First-principles data

r²SCAN on r²SCAN+rVV10 geometries run on Ge(100)-p(2×2) (clean, buckled dimers), F atom (in F2S; bonded to S; one of 2 alike) of reacted SF4 (split into F2S (on Ge) and 2 × F (on Ge)), adsorbed at a surface density of 0.78 × 10¹⁴ per cm² (remark: other products may be lower; less sure, as electrons probably drifted into a level that the hole pulls down) finished: Bader charge of F with the core hole (hole charge included) = 0.02 e, Bader electron gain ΔN of the adsorbate in response to core ionization (overestimates the transferred charge) = 0.69